Simulation summary

Compound	Case	Method	Mayer bond order of the H–I bond formed in the reaction
reactant-side complex on the gas-phase pathway from HfI$_{4}$ + Si(OH)(CH$_{3}$)(OSiH$_{3}$)$_{2}$ to Hf(OSi(CH$_{3}$)(OSiH$_{3}$)$_{2}$)I3 + HI	singlet; second reactant: a molecular model of a silanol beside a methyl; surface modeled: a low-k organosilicate	ωB97X-D3(BJ)	0.00